When Tl2PmTbS4 [P2/m] is calculated with r2SCAN+rVV10, the minimum Tb–S interatomic distance is 2.76 Å, the minimum Pm–S interatomic distance is 2.81 Å and the minimum Tl–S interatomic distance is 3.20 Å.

When Y4IrAg3 [R-3m] is calculated with r2SCAN meta-GGA, the spectral extent of optical hyperbolicity is 0.00 eV and the average interband ε₂ between 800 and 2500 nm is 27.